Computed values

Formula; Space group; Functional; Crystallographic density Dx [g/cm^3]; E_coh [eV per atom]; Electronic DOS g(EF) [per eV per atom]
Pa2Rh2Sn; P4/mbm; r2SCAN; 12.42; 6.23; 0.695